F2 adsorbed on bare cubic TaN(100), distorted, coverage 0.65 per nm², reacted: split into 2 × F (on Ta), 1 F-F bond opened; RPBE (remark: the thin slab distorts; the surface is metastable, as it has a lower form); shortest bond length between an F atom of the adsorbate and an Ta atom of the surface 1.93 Å